Simulation summary

* hexagonal AlV3Mo6S18 [P63/mmc]: r2SCAN meta-GGA (remark: the magnetic order is undecided) maximum local magnetic moment 0.49 μ_B, saturation magnetization 0.00 T, ferromagnetic stabilization energy relative to the lowest competing magnetic order -2 meV per magnetic atom
* Li2BaSiS4 [I-42m]: r2SCAN+U ΔSCF, scaled to measurement estimated position of the lowest-energy 4f–5d absorption of trivalent cerium 3.23 eV
* orthorhombic AgSi2P3 [Cmc21]: HSE06 hybrid DFT theoretical minimum vertical gap between the valence and conduction bands 1.82 eV, theoretical fundamental gap including spin–orbit effects 1.72 eV
* monoclinic Sr2CaMoO6 [P21/c]: r2SCAN meta-GGA shear modulus μ 63 GPa, E-modulus 162 GPa